{"formula": "HfZrTi2Sn2S12", "sg": "P1", "xc": "optB86b-vdW", "remark": "doubtful: it includes the strain energy of another functional's geometry", "mixing enthalpy with respect to Cm HfTiSnS₆ and Cm ZrTiSnS₆ [meV/atom]": 0.113}